Computed values

| Formula | Space group | Case | Method | Remark | Result |
|---|---|---|---|---|---|
| bare Si(100), with buckled dimers (p(2×2)) | - | surface Si atom (bonded to 3 Si, and to Si of the adsorbate; 0.3 Å below the adsorbate-free surface's top heavy atom) beside reacted trisilylamine (split into H8NSi3 (on Si) and H (on Si)), coverage 0.85 per nm² | r2SCAN on r2SCAN+rVV10 geometries | other products may be lower | net Bader charge of the silicon atom in the ground state 0.12 e; Bader charge on Si in the core-hole state, including the charge of the hole -1.51 e |
| quartz (silica) | P3221 | defect pair of N incorporated on the O sublattice and a H interstitial (N(O)–H(i)), charge state 0 | r²SCAN | - | Si Bader charge averaged over 2 atoms located 1.9 Å from the center of the defect 3.20 e; net Bader charge of one oxygen atom located 2.5 Å from the centre of the defect -1.62 e; net Bader charge of one oxygen atom located 2.7 Å from the centre of the defect -1.62 e; net Bader charge of one oxygen atom located 2.8 Å from the centre of the defect -1.62 e; net Bader charge of one oxygen atom located 2.9 Å from the centre of the defect -1.62 e; O Bader charge averaged over 2 atoms located 3.0 Å from the center of the defect -1.62 e |